[PBEsol on r2SCAN+rVV10 geometries] freestanding anatase (I41/amd) TiO₂ (101) slab with 6 cation layers, 2×1 lateral cell (39 Å²), no adsorbates, 1 substitutional Ge at Ti sites, dopants in cation layer 1 from the surface (remark: not checked against measurements): solution energy (taking up rutile GeO2 and giving off rutile TiO2) = 0.411 eV per Ge, change in the vacuum level difference across the slab relative to the undoped slab (surface closer to the dopants minus surface farther away) = 0.10 eV